[optB88-vdW//rev-vdW-DF2] reaction 5 TaF5(g) + 37/4 SiCl4(g) + 37/2 H2(g) → Ta5Si3(s) + 25/4 SiF4(g) + 37 HCl(g) (remark: this method missed its lab check, putting depositions too far uphill): ΔE_elec of reaction = 20.56 eV, reaction free energy at 200 °C with each gas at 1 bar = 13.34 eV, reaction free energy at 300 °C with each gas at 1 bar = 11.79 eV, reaction free energy at 400 °C with each gas at 1 bar = 10.27 eV
[r2SCAN+rVV10//rev-vdW-DF2] reaction 15 CuAl2(s) + Al(CH3CH(CH2)CH3)3(g) → 4 Al4C3(s) + 15 CuAl(s) + 27/2 H2(g) (remark: this method missed its lab check, putting depositions too far uphill): ΔE_elec of reaction = -1.22 eV, reaction free energy at 200 °C with each gas at 1 bar = -10.07 eV, reaction free energy at 300 °C with each gas at 1 bar = -11.29 eV, reaction free energy at 400 °C with each gas at 1 bar = -12.53 eV
[RPBE//rev-vdW-DF2] reaction Mo(CO)6(g) + 2 SiH4(g) → MoSi2(s) + 6 CO(g) + 4 H2(g) (remark: this method missed its lab check, putting depositions too far uphill): ΔE_elec of reaction = 3.15 eV, reaction free energy at 200 °C with each gas at 1 bar = -1.60 eV, reaction free energy at 300 °C with each gas at 1 bar = -2.49 eV, reaction free energy at 400 °C with each gas at 1 bar = -3.39 eV
[optB88-vdW//rev-vdW-DF2] reaction Mo((CH3)3CN)2Cl2(g) → Mo(s) + 2 CH3C(CH2)CH3(g) + N2(g) + 2 HCl(g) (remark: this method missed its lab check, putting depositions too far uphill): ΔE_elec of reaction = 3.11 eV, reaction free energy at 200 °C with each gas at 1 bar = -0.16 eV, reaction free energy at 300 °C with each gas at 1 bar = -0.75 eV, reaction free energy at 400 °C with each gas at 1 bar = -1.35 eV
[optB88-vdW//rev-vdW-DF2] reaction TiF4(g) + 5/2 [AlI3]2(g) + 7/2 H2(g) → TiAl(s) + 4 AlFI2(g) + 7 HI(g) (remark: this method missed its lab check, putting depositions too far uphill): ΔE_elec of reaction = 9.26 eV, reaction free energy at 200 °C with each gas at 1 bar = 5.77 eV, reaction free energy at 300 °C with each gas at 1 bar = 5.12 eV, reaction free energy at 400 °C with each gas at 1 bar = 4.48 eV
[RPBE//rev-vdW-DF2] reaction CoCp(CO)2(g) + 2 SiH2I2(g) → CoSi2(s) + 5/2 C2H2(g) + 2 CO(g) + 4 HI(g) (remark: this method missed its lab check, putting depositions too far uphill): ΔE_elec of reaction = 7.52 eV, reaction free energy at 200 °C with each gas at 1 bar = 3.34 eV, reaction free energy at 300 °C with each gas at 1 bar = 2.57 eV, reaction free energy at 400 °C with each gas at 1 bar = 1.80 eV
[rev-vdW-DF2] reaction Ru(C6H6)(chd)(g) + 5 CH3CH(CH3)OH(g) → Ru(s) + 5 CH3C(CH3)O(g) + 6 C2H4(g), chd: 1,3-cyclohexadiene (remark: this method missed its lab check, putting depositions too far uphill): ΔE_elec of reaction = 4.04 eV, reaction free energy at 200 °C with each gas at 1 bar = -1.16 eV, reaction free energy at 300 °C with each gas at 1 bar = -2.11 eV, reaction free energy at 400 °C with each gas at 1 bar = -3.05 eV
[optB88-vdW//rev-vdW-DF2] the reaction RhH(PF3)4(g) + 1/8 (CH3)3CNH2(g) → Rh(s) + 4 PF3(g) + 1/2 CH4(g) + 1/8 NH3(g) (remark: this method missed its lab check, putting depositions too far uphill): ΔE_elec of reaction = 1.52 eV, reaction free energy at 200 °C with each gas at 1 bar = -1.28 eV, reaction free energy at 300 °C with each gas at 1 bar = -1.81 eV, reaction free energy at 400 °C with each gas at 1 bar = -2.34 eV
[RPBE//rev-vdW-DF2] reaction TiBr4(g) + SiCl4(g) + 4 H2(g) → TiSi(s) + 4 HBr(g) + 4 HCl(g) (remark: this method missed its lab check, putting depositions too far uphill): ΔE_elec of reaction = 6.02 eV, reaction free energy at 200 °C with each gas at 1 bar = 4.49 eV, reaction free energy at 300 °C with each gas at 1 bar = 4.18 eV, reaction free energy at 400 °C with each gas at 1 bar = 3.88 eV
[optB88-vdW//rev-vdW-DF2] reaction 7/2 RhSi(s) + [RhCl(PF3)2]2(g) → 7/3 Rh2P(s) + 5/6 RhP2(s) + 2 SiClF3(g) + 3/2 SiF4(g) (remark: this method missed its lab check, putting depositions too far uphill): ΔE_elec of reaction = -10.84 eV, reaction free energy at 200 °C with each gas at 1 bar = -12.60 eV, reaction free energy at 300 °C with each gas at 1 bar = -12.94 eV, reaction free energy at 400 °C with each gas at 1 bar = -13.26 eV
[optB88-vdW//rev-vdW-DF2] reaction Ti(CH3CH(CH3)O)4(g) + 2 SiCl4(g) + 2 H2(g) → TiSi2(s) + 4 CH3C(CH3)O(g) + 8 HCl(g) (remark: this method missed its lab check, putting depositions too far uphill): ΔE_elec of reaction = 12.27 eV, reaction free energy at 200 °C with each gas at 1 bar = 6.23 eV, reaction free energy at 300 °C with each gas at 1 bar = 5.12 eV, reaction free energy at 400 °C with each gas at 1 bar = 4.01 eV
[r2SCAN+rVV10//rev-vdW-DF2] the reaction 3 Mo(CO)6(g) + 4/3 SiH3Cl(g) → Mo3Si(s) + 1/3 SiCl4(g) + 18 CO(g) + 2 H2(g) (remark: this method missed its lab check, putting depositions too far uphill): ΔE_elec of reaction = 14.18 eV, reaction free energy at 200 °C with each gas at 1 bar = 2.49 eV, reaction free energy at 300 °C with each gas at 1 bar = 0.27 eV, reaction free energy at 400 °C with each gas at 1 bar = -1.92 eV